Ge5Ni2Pt3Ti5 in C2, neutral missing titanium atom (v_Ti) (site 2 of 3), 30-atom cell, from the pure elements; PET-OMat-S (machine-learned potential); formation enthalpy: 3.69 eV
As3Rh6SiSr in P-6m2, neutral rhodium self-interstitial (Rh_i), 33-atom cell, from the pure elements; DFT (PBEsol); formation enthalpy: 4.27 eV
Ga12Mg in Im-3, neutral boron at an interstitial site (B_i), 52-atom cell, Mg-rich; MACE-MPA-0 (machine-learned potential) (remark: doubtful: the cell's symmetry or starting geometry may have kept it from a lower structure); formation enthalpy: 1.63 eV
Bi3Ge4InTe10 in Pm, neutral missing bismuth atom (v_Bi) (site 3 of 3), 36-atom cell, from the pure elements; DFT (LDA) (remark: doubtful: it includes the strain energy of another functional's geometry); formation enthalpy: 1.17 eV